Calculated properties

- BaCrNiAs2 (space group I-4m2): r²SCAN G-modulus 40.1 GPa, E 99.9 GPa, Poisson ratio (ν) 0.24, calculated density 6.26 g/cm^3, bulk modulus B 65.0 GPa, universal anisotropic index 0.21